Computed values

cubic Mg4Te3S (space group P-43m, No. 215) by MS2 (remark: doubtful: it includes the strain energy of another functional's geometry) -> alloy formation enthalpy from the F-43m parent compounds MgTe and MgS 35.11 meV per atom